Simulation summary

When the band of the twist of CH2 bonded to C and N (mixed with the wag of CH2 bonded to C and N; one mode per cell) at the reacting site after the step (O)2Hf(NEtMe)2* + H2O → (O)2Hf(NEtMe)(OH)* + HNEtMe (earlier: Hf(NEtMe)4 binds at O-H and loses NEtMe as HNEtMe, then the grafted group loses NEtMe as HNEtMe to another O-H) on a-SiO₂ (4.1 OH/nm²) (in-plane cell area of 1.5 nm²) is calculated with GGA-PBEsol (remark: such values missed their lab check in r2SCAN+rVV10; one small patch, and a learned potential made the glass; the product may have lower forms), the harmonic frequency ω is 1286 cm^-1.